Computed values

ωB97M-V/SMD//B3LYP-D4 predicts that NH3-promoted Si–N hydrolysis of the silicon nitride model cluster SiF3-N(SiH3)2 in water (3 extra explicit H2O, [etchant] = 1 M, associative alternative to the lowest pathway found) (remark: this method missed its lab check; ωB97M-V's Si-N barriers are far below those from measured etch rates) has a Gibbs free energy barrier at 25 °C (largest rise from the reactants or any preceding minimum) of 58.1 kJ mol⁻¹. ωB97M-V/SMD//B3LYP-D4 predicts that hydrolytic Si–N scission by the acid H3O⁺(aq) in a Si(NH2)3-NH2 cluster representing silicon nitride (3 extra explicit H2O, [etchant] = 1 M, associative pathway) (remark: this method missed its lab check; ωB97M-V's Si-N barriers are far below those from measured etch rates) has a Gibbs free energy barrier at 25 °C (largest rise from the reactants or any preceding minimum) of 38.9 kJ mol⁻¹ and a log10 of the pseudo-first-order Eyring rate constant per bond in s⁻¹ at 25 °C and 1 mol/L etchant of 6.0.